Crystal, Symmetry, System, Functional, Remark, Result
a-InGaZnO (In:Ga:Zn = 3:1:2), -, "In atom (bonded to 5 O; to 6 O without the defect; 2.45 Å from the defect) at an O vacancy (charge 0; the missing O was bonded to 3 In and 1 Ga; nearest metals In at 1.5 Å, Ga at 1.8 Å, In at 2.3 Å, In at 2.4 Å and Zn at 3.0 Å)", DFT (r2SCAN), not checked against measurements; a learned potential made the glass; it may ionize in a larger cell; with the core hole its sign may differ, initial-state indium 1s core-electron binding energy minus its mean value in the film without defects 0.30 eV; change in the atom's initial-state In 1s binding energy on introducing the defect 0.20 eV
wurtzite AlN, P63mc, "Ir on Al's site, charge -2, spin 1, about C3v symmetry, nucleus: Al with 4 N at 1.87 to 1.90 Å, 5.16 Å from the atom with the most spin, mean of 6 alike", hybrid DFT (HSE06), the isotropic part lacks core polarization, a_iso(²⁷Al) 1.31 MHz; ²⁷Al anisotropic hyperfine constant b (A∥ = a + 2b) 0.23 MHz
"transfer of H from Ta(N(CH3)2)5(NH3)* to the surface, giving Ta(N(CH3)2)5(NH2)* and H*, on N-terminated ε-TaN(10-11)", -, -, harmonic transition-state theory on RPBE//rev-vdW-DF2, further bonds break past the saddle, "log₁₀ of the forward rate constant kf (s⁻¹) at 200 °C 2.5; log₁₀ of the forward rate constant kf (s⁻¹) at 300 °C 4.3; log₁₀ of the forward rate constant kf (s⁻¹) at 400 °C 5.6; lg(k_rev/s⁻¹) at 300 °C, site-normalised, unit coverages 1.4"
2×1 reconstruction of the clean Ge(001) surface, -, "reaction BH3(g) → BH2* + H* (dissociative adsorption; BH2 goes to the Ge atom and H to the Sn atom) at neighbouring atoms of two dimers in one row (bare Ge and bare Sn), periodic surface cell, 2.56 nm²", rev-vdW-DF2//r2SCAN+rVV10, r2SCAN+rVV10 missed its lab check on barriers, transition-state energy relative to the adsorbed state 0.88 eV; saddle-point energy relative to the separated reactants -0.30 eV